{"compound": "zinc-blende GeC", "space_group": "F-43m", "system": "-1.5% biaxial strain in the (110) plane", "method": "WC", "volume [Å^3/atom]": 11.9}
{"compound": "ordered Al₀.₇₅Ga₀.₂₅Sb", "space_group": "P4̄3m", "system": "biaxially strained by +2% in the (001) plane", "method": "GGA-PBE", "volume [Å^3/atom]": 31.1}
{"compound": "SnAlAu₂", "space_group": "P6̄m2", "system": "under uniaxial strain of -0.75% in the [0001] direction", "method": "revPBE", "volume [Å^3/atom]": 21.8}
{"compound": "InNb₆Si", "space_group": "Pm3̄", "method": "GGA-PBEsol", "N(E) within ~0.2 eV of E_F [states/eV per atom]": 1.278}